Calculated properties

We ran PBEsol ΔSCF on r2SCAN+rVV10 geometries on a C atom (in C13H17HfO; bonded to 3 H and C; 3.8 Å above the adsorbate-free surface's top heavy atom) of the adsorbed product of the step Si-H* + Hf(MeCp)2Me(OMe) → Si-Hf(MeCp)2(OMe)* + CH4 on Si(100)-(2×1):H with H–Si–Si–H dimers (at a coverage of 0.85/nm²) (remark: not checked against measurements; the product may have lower forms) and found that its core-level C 1s binding-energy shift (relative to C bonded to 3 H and C in gaseous Hf(MeCp)2Me(OMe)) is -0.36 eV.